First-principles data

Crystal	Space group	System	Method	Remark	Result
Ge–O bond cleavage in GeF3-OGe(OH)3 (a cluster model of GeO2) by HF together with H3O⁺ in aqueous solution	-	explicit solvation by 3 extra waters, 1 molar etchant in preassociated form, associative channel, distinct from the lowest channel identified	PBE0-D3(BJ)/SMD//B3LYP-D4	this method missed its lab check; rough, as a constrained structure stands in for a saddle	effective activation Gibbs energy at 25 °C (maximum rise above the lowest preceding minimum, reactants included) 36.9 kJ mol⁻¹
Si-I	-	(In_Si–Zn_Si) defect complex, charge 0, spin 1/2, about Cs symmetry, nucleus: In with 3 Si at 2.52 to 2.54 Å and 1 Zn at 2.89 Å, part of the defect, 3.94 Å from the atom with the most spin	r²SCAN on HSE06 geometries	the cell is far too small for this state; the isotropic part lacks core polarization; in a test radical the isotropic part was over 25% off the all-electron value	isotropic hyperfine coupling constant a_iso for ¹¹⁵In -53.2 MHz; ¹¹⁵In anisotropic HF coupling A_aniso (A∥ = A_iso + 2A_aniso) 17.8 MHz
interstitial H in a non-crystalline In-Ga-Zn mixed oxide (In:Ga:Zn = 1:3:6 by moles of metal)	-	in charge state +1, bonded as H–O(Zn)2(In) with O–Zn 1.97, 2.07 Å and O–In 2.34 Å, next O 1.77 Å from H	r²SCAN	a learned potential made the glass; this method's wavenumbers just missed their lab check	harmonic ν(O-H) 3180 1/cm; bond length d(O-H) 0.993 Å; Bader charge of H 0.60 e
cubic rhodium silicide (RhSi)	P213	suspended 1.04 nm diameter [111]-oriented nanowire, 54 atoms per unit cell, composition Rh27Si27	PBEsol on rescaled r²SCAN geometries	this method missed its lab check on elements' work functions; partly reconstructed from the ideal cut	work function 4.80 eV
amorphous HfO2 with 6.7 OH per nm²	-	H2 adsorbed on a full inhibitor layer of butylphosphonic acid (bound by BuPO3H2 + OH* → PC4H10O3* + H2O; 3.3 per nm²), 1.19 nm² cell	transition-state theory on r²SCAN+rVV10	this method missed its lab check on layers' densities and losses; one patch of a glass that a learned potential made	lg(A/s⁻¹) for desorption of the undissociated molecule, T = 250 °C 11.1; lg(k_des/s⁻¹), molecular desorption, T = 150 °C 12.0; lg(k_des/s⁻¹), molecular desorption, T = 250 °C 11.8; lg(k_des/s⁻¹), molecular desorption, T = 350 °C 11.7; lg(k_des/s⁻¹), molecular desorption, T = 450 °C 11.6
an extra Cu atom in amorphous Ge2As3Se5	-	charge 0, mean over cells' lowest sites	r²SCAN	not checked against measurements; a learned potential made the glass; the guest binds to a flaw of the glass in some cells; charge or spin leaves the guest in some cells	solution energy with bulk copper as the reference state 0.24 eV; solution energy with a gas-phase Cu atom as reference -3.66 eV
an O vacancy with added 2 H near the interface of monoclinic HfO2(001) on amorphous SiO2	-	0.5 Å into the monoclinic HfO2 from interface 2	HISS	one site in one model; a metastable level in HSE06; a nearby site is lower; a lower state of another sort isn't counted; the same calculation in HSE06 missed its lab check	defect level (+2/+1) measured from the valence band edge of monoclinic HfO2 4.79 eV
gaseous Ga(tBu)	-	name: (tert-butyl)gallium	ωB97M-V//ωB97X-D3(BJ)	-	E(cation//cation) − E(cation//neutral) -0.36 eV